CsRbThBaS4 (space group P2/m) | PBEsol (remark: doubtful) | m_h* (harmonic average over directions): 0.828 m_e
orthorhombic SrSiN2 (space group Cmce) | r2SCAN | m_h* (harmonic average over directions): 0.865 m_e
trigonal B2NP (space group P3m1) | MN15-L | m_h* (harmonic average over directions): 0.298 m_e
stannite-type Ag2ZnGeS4 | PBEsol | m_h* (harmonic average over directions): 0.242 m_e | G_VRH: 21.83 GPa | Young's modulus (Voigt–Reuss–Hill average): 59.34 GPa | single-crystal elastic constant C11: 82.78 GPa | single-crystal elastic constant C12: 59.16 GPa | single-crystal elastic constant C13: 62.78 GPa
trigonal Sn2GeS3Se3 (space group P3m1) | r2SCAN+D3(BJ) | m_h* (harmonic average over directions): 0.649 m_e
tetragonal In3Ga2Al2As7 (space group I-4m2) | LDA (remark: doubtful: the gap is so narrow that the bands may be inverted) | m_h* (harmonic average over directions): 0.065 m_e
cubic KNa2As (space group Fm-3m) | PBEsol+D3(BJ) | m_h* (harmonic average over directions): 0.238 m_e | G_VRH: 19.56 GPa | Young's modulus (Voigt–Reuss–Hill average): 46.84 GPa | single-crystal elastic constant C11: 44.93 GPa | single-crystal elastic constant C12: 16.24 GPa
cubic Hf4Ir4BiSb3 (space group P-43m) | PBEsol | m_h* (harmonic average over directions): 0.236 m_e | G_VRH: 71.93 GPa | Young's modulus (Voigt–Reuss–Hill average): 188.4 GPa | ω_max(Γ) of the simulation cell: 198.4 cm⁻¹ | formation energy referenced to the F-43m phases of HfIrSb and HfIrBi: 2.357 meV per atom | Poisson's ratio (Voigt–Reuss–Hill average): 0.309
Ca2CdZnO4 (space group I-42m) | PBEsol | m_h* (harmonic average over directions): 2.424 m_e
monoclinic ordered In2Se1.5S1.5 (space group Cm) | optPBE-vdW (remark: doubtful) | m_h* (harmonic average over directions): 1.023 m_e
triclinic In2AsPSe6Te2 (space group P1) | vdW-DF-cx | m_h* (harmonic average over directions): 0.217 m_e
monoclinic MgHgZnSSe2 (space group Cc) | r2SCAN+D4 (remark: doubtful) | m_h* (harmonic average over directions): 0.366 m_e
InGa2AlSb4 (space group I-42m) | r2SCAN+SOC | m_h* (harmonic average over directions): 0.054 m_e
monoclinic ordered Hg0.75Mg0.25S0.25Se0.75 (space group Pm) | r2SCAN (remark: doubtful: the gap is so narrow that the bands may be inverted) | m_h* (harmonic average over directions): 0.079 m_e
Au2CdI4 (space group I-42m) | r2SCAN | m_h* (harmonic average over directions): 0.448 m_e
tetragonal ordered TiPtSn0.5Si0.5 (space group P-4m2) | mTASK | m_h* (harmonic average over directions): 0.628 m_e
monoclinic KAgTl2O2 (space group Cm) | r2SCAN+D3(BJ)-ATM | m_h* (harmonic average over directions): 1.115 m_e
monoclinic Mg6TeS4Se (space group Cm) | r2SCAN (remark: doubtful) | m_h* (harmonic average over directions): 0.944 m_e
monoclinic CsCdClBr2 (space group P2_1/m) | r2SCAN (remark: doubtful) | m_h* (harmonic average over directions): 5.131 m_e
rhombohedral Rb3AlGa2Bi3H3 (space group R3) | HSE06 | m_h* (harmonic average over directions): 0.079 m_e | formation energy referenced to the P3m1 phases of RbGaBiH and RbAlBiH: 1.393 meV per atom
rhombohedral ordered Sc0.5In0.25Al0.25N (space group R-3m) | LDA | m_h* (harmonic average over directions): 0.645 m_e
MgCd2ZnO4 (space group Pm) | PBEsol | m_h* (harmonic average over directions): 0.395 m_e | G_VRH: 27.07 GPa | Young's modulus (Voigt–Reuss–Hill average): 75.39 GPa | Poisson's ratio (Voigt–Reuss–Hill average): 0.392 | longitudinal wave speed c_L in a polycrystal: 5.184 km/s | polycrystalline transverse sound velocity: 2.181 km/s
Fr2NbSeBr5 (space group I4mm) | r2SCAN+D3(BJ)-ATM (remark: doubtful) | m_h* (harmonic average over directions): 1.755 m_e
Sr2ZrPbO6 (space group P21/c) | mBEEF (remark: doubtful) | m_h* (harmonic average over directions): 1.230 m_e